Task: estimate the DFT-r2SCAN result for a neutral titanium monovacancy in AlTiSr₂O₆ in Fm3̄m (40-atom cell, from the pure elements).
Answer: formation energy E_f 17.80 eV

Q: What does DFT-r2SCAN give for neutral palladium on the tin site in Sn₂Pd in Fm3̄m (24-atom cell, Sn-rich)?
A: The formation energy E_f is 1.10 eV.

Task: estimate the DFT-r2SCAN result for neutral zinc on the antimony site (8-fold site) in ZnSrSb₂ in I4/mmm (40-atom cell, from the pure elements).
Answer: formation energy E_f 0.66 eV

Q: What does DFT-r2SCAN give for a neutral Te vacancy (site 2 of 5) in Mg2Cd4SeTe5 in Pmm2 (24-atom cell, from the pure elements)?
A: The formation energy E_f is 3.19 eV.

Task: estimate the SevenNet-0 (machine-learned potential) result for a neutral Al vacancy (site 1 of 6) in Ir3RhAl6 in P3m1 (30-atom cell, from the pure elements).
Answer: formation energy E_f 2.61 eV

Task: estimate the SevenNet-0 (machine-learned potential) result for neutral copper on the arsenic site (next to 3 Ca and 6 Cu) in CuCaAs in P31m (27-atom cell, from the pure elements).
Answer: formation energy E_f 1.69 eV

Task: estimate the DFT-HSE06 result for neutral gallium on the chromium site in Al₂GaCr in I4/mmm (32-atom cell, from the pure elements) (remark: doubtful: it includes the strain energy of another functional's geometry).
Answer: formation energy E_f 1.78 eV

Q: What does PET-MAD-S 1.6 (machine-learned potential) give for a neutral lithium interstitial defect in Zn₃CdS₃Se in Amm2 (32-atom cell, from the pure elements)?
A: The formation energy E_f is -0.56 eV.

Task: estimate the DFT (LDA) result for a neutral P vacancy (next to 1 Ga and 3 In) in In4GaP2As3 in P1 (30-atom cell, from the pure elements) (remark: doubtful: it includes the strain energy of another functional's geometry).
Answer: formation energy E_f 2.80 eV

Task: estimate the DFT-PBEsol result for a neutral oxygen monovacancy (next to 1 Ir and 5 Li) in IrLi₃O₄ in P1̄ (32-atom cell, from the pure elements).
Answer: formation energy E_f 3.29 eV

Q: What does DFT-PBEsol give for neutral interstitial gallium in Ga₁₀NiCe₂ in I4/mmm (26-atom cell, from the pure elements)?
A: The formation energy E_f is 1.90 eV.

Q: What does r²SCAN+SOC give for a neutral carbon monovacancy in NbTi₃C₂N₂ in Cmmm (32-atom cell, from the pure elements) (remark: doubtful: it includes the strain energy of another functional's geometry)?
A: The formation energy E_f is 0.81 eV.

Task: estimate the DFT-r2SCAN result for a neutral Se vacancy (site 5 of 8) in TaTi2SnSe8 in P3m1 (36-atom cell, from the pure elements) (remark: doubtful: it includes the strain energy of another functional's geometry).
Answer: formation energy E_f 2.61 eV

Task: estimate the DFT (LDA) result for neutral silver on the germanium site in HgCuAgGeSe₄ in I4̄ (32-atom cell, from the pure elements) (remark: doubtful: it includes the strain energy of another functional's geometry).
Answer: formation energy E_f 1.82 eV

Task: estimate the PET-MAD-S 1.6 (machine-learned potential) result for a neutral silver monovacancy (site 1 of 3) in Ag₅Pt₃ in P4/mmm (32-atom cell, Pt-rich).
Answer: formation energy E_f 0.80 eV

Q: What does r²SCAN+SOC give for a neutral W-on-Mo antisite in TaW4Mo in P21/m (24-atom cell, from the pure elements) (remark: doubtful: it includes the strain energy of another functional's geometry)?
A: The formation energy E_f is 0.09 eV.